Calculated properties

- BiCuPdSe3 (P212121), N on Se's site, site 4a at 0.23 0.63 0.91, in the growth that favours it most: r2SCAN with HSE06 band edges formation energy with Fermi level at valence band top (charge +1) 4.06 eV, formation energy with Fermi level at valence band top (charge 0) 3.85 eV, formation energy with Fermi level at valence band top (charge -1) 3.87 eV
- MgCd7O8 (P3m1, #156), point defect Va_Cd, Wyck. 3d, x/a = 0.5, y/b = 0.5, z/c = 0.99: r2SCAN with HSE06 band edges transition level above valence band (-1/-2) 1.28 eV, transition level below conduction band (-1/-2) 0.18 eV
- MgSiO3 (Pbca), Mg vacancy, site 8c at 0.14 0.12 0.51: r2SCAN with HSE06 band edges unpaired electrons (charge +2) 2, unpaired electrons (charge 0) 2, unpaired electrons (charge -1) 1, unpaired electrons (charge -2) 0.00
- GeIrS3 (P21/m, #11), (001) surface plane, S-terminated, with S and Ge beneath: r2SCAN+rVV10 surface energy 0.18 J/m2
- zircon (ZrSiO4), point defect H_i: HSE06 hybrid DFT net spin moment (charge +1) 0 μB, net spin moment (charge -1) 0 μB
- PdTe2 (P-3m1): r2SCAN+rVV10 states at Fermi level with spin-orbit coupling 0.48 per eV per atom
- Rb2AgAsS4 (P-1), (001) surface, ending in S over Rb: r2SCAN+rVV10 surface energy 0.25 J/m2
- alpha-gallium mononitride, point defect Cd_Ga: HSE06 hybrid DFT (remark: further charges may be stable) emission width at 300 K (electron capture at charge 0) 0.39 eV
- SrBi2O4 (C2/m, #12), point defect F_O, most favourable growth environment for this defect, position 4i, (x, y, z) = (0.33, 0, 0.58): r2SCAN+rVV10 with HSE06 band edges formation energy with Fermi level in mid gap 0.08 eV
- disilicon dinitride oxide (Si2N2O) (Cmc21, #36), F_O–P_Si center: HSE06 hybrid DFT binding energy (positive if they attract) (Fermi level at the valence band's top) -1.30 eV, binding energy (positive if they attract) (Fermi level at mid-gap) 1.02 eV
- haidingerite (CaHAsO4·H2O), point defect H_i: HSE06 hybrid DFT transition level above valence band (+1/-1) 4.39 eV, transition level below conduction band (+1/-1) 1.88 eV
- Y2PTe (P63/mmc), (10-11) surface, ending in half a plane of P over Te: r2SCAN+rVV10 work function 3.91 eV